Calculated properties

formula, symmetry, system, method, result
CaAuGa6, #123, -1.5% biaxial strain in the (001) plane, DFT-PBEsol, cell volume per atom 19.4 Å³/atom
Ca5MgTe5S, #8, -, DFT-HSE06, a 7.650 Å; unit cell dimension b 13.13 Å; unit cell dimension c 7.633 Å; volumetric mass density 4.129 g/cm3; mean nearest-neighbour distance 2.946 Å; conventional unit cell angle β 110.2 deg
Ir3AgCu4, Cm, -, DFT-r2SCAN, Ir-site bond length averaged over the 12 nearest neighbours 2.663 Å
SnSi4Ge4C, #8, "+2.25% biaxial strain in the (100) plane, other dimensions held", DFT-r2SCAN, E(ε) − E(0) 12.59 meV atom⁻¹; direction-averaged in-plane stress σip (positive for tension) 4.287 GPa
ordered Ir3In0.5Al0.5, #123, -, MACE-MPA-0 (machine-learned potential), bulk modulus K 265 GPa
ordered Hf0.75Ti0.25O2, #65, on the lattice of Hf3ZrO8, DD-r²SCANH, "theoretical direct gap Eg,dir 3.451 eV"
Pb4CdSe3Te2, #166, -, GFN1-xTB (tight binding), cell volume per atom 27.4 Å³/atom
Zn3S2Se, #115, -, PBEsol0, theoretical band gap Eg 3.39 eV